Calculated properties

Calculations on LiPd₂Mg (Fm-3m, cubic) with DFT-PBE yield a K0 of 85 GPa.